Calculations on YWAs3 (space group P21/m) with r2SCAN meta-GGA yield a ΔH_f of -0.29 eV/atom.

Calculations on La3YIn4 (space group P4/mmm) with DFT (PBEsol) yield a ΔH_f of -0.54 eV/atom.

Calculations on stannite-type Cu2ZnGeSe4 with r2SCAN+D3(BJ) (remark: doubtful: it includes the strain energy of another functional's geometry) yield a ΔH_f of -0.41 eV/atom.

With HSE06 hybrid DFT, we obtain for FeCo2Rh (space group Pnma) (remark: doubtful: it relaxed to a cell whose proportions differ from the given one's by over 8%) a ΔH_f of -0.22 eV/atom.